Computed values

## NbMo4SSe9 (space group Cm), nanosheet, thickness 1 layer
r2SCAN results
density of electronic states g(E) within roughly 0.2 eV on either side of the Fermi level: 0.421 states/eV per atom

## LaNi2Pt2Ga6 (space group Amm2)
SevenNet-0 (machine-learned potential) results
G_H: 22.26 GPa
isotropic Young's modulus in the Voigt–Reuss–Hill (VRH) scheme: 62.75 GPa
maximum zone-centre phonon frequency ω_max of the modelled cell: 203.4 cm-1
energy relative to the composition-weighted average of LaPt4Ga6 and LaNi4Ga6 in their P-6m2 forms: -13.09 meV atom⁻¹
Poisson's ratio (Voigt–Reuss–Hill average): 0.409
polycrystalline longitudinal elastic wave velocity v_l: 3.869 km s⁻¹

## copper indium sulfide(100) (space group Pnma), 19.2 Å thin film
HSE03+SOC results
theoretical smallest direct gap: 1.481 eV
experiment: bulk CuInS2 (I-42d): band gap 1.53 eV (bulk)

## Ti2Al3(100) (space group I4/mmm), 5.6 Å thin film
r2SCAN results
density of electronic states g(E) within roughly 0.2 eV on either side of the Fermi level: 0.785 states/eV per atom

## Pt3Cu7 (space group C2/m)
r2SCAN results
ΔE_f: -0.16 eV per atom

## SrCaAg(110) (space group C2/m), 12.1 Å thin film
HISS results
work function φ: 2.52 eV

## beta-TaNO (space group P2_1/c), tantalum-site copper, on 1 of 8 sublattice sites
r2SCAN+rVV10 results
substitution energy: 10.18 eV

## Ba2HgAsP (space group Cmc2_1)
HSE06 results
calculated density: 6.117 g/cm³
mean NN distance: 2.902 Å
lattice parameter a: 4.525 Å
lattice parameter b: 17.19 Å
c lattice constant: 8.111 Å
average distance d_avg from As to the 2 nearest atoms: 2.971 Å

## Ge6Si3C (space group I-4m2), carbon-site boron, on 1 of 5 sublattice sites
LDA results
remark: doubtful: it includes the strain energy of another functional's geometry
substitution energy: -1.64 eV

## In4Al4S7I (space group P1), middle dopant pair
PBEsol results
density of electronic states g(E) within roughly 0.4 eV on either side of the Fermi level: 0.086 states/eV per atom

## La3LuO6 (space group Pm), neutral lanthanum vacancy (site 2 of 3), calculated in a cell of 30 atoms
PBEsol results
remark: doubtful
total magnetic moment per cell: 3 Bohr magnetons

## SnGe6Si9 (space group Pm)
r2SCAN results
lattice parameter a: 6.824 Å
lattice parameter b: 3.938 Å
c lattice constant: 13.03 Å